DFT results

Within r2SCAN+SOC, N at the S position (N(S)) (site 1 of 2) in Nb2S (C2/m) (1 in 12) (remark: doubtful: it includes the strain energy of another functional's geometry) is found to have a substitution energy E_sub of 1.49 eV.

Hg at the Ga position (Hg(Ga)) in rhombohedral perovskite lanthanum gallium oxide (1 in 6) was studied in r²SCAN, where its substitution energy E_sub equals 6.94 eV.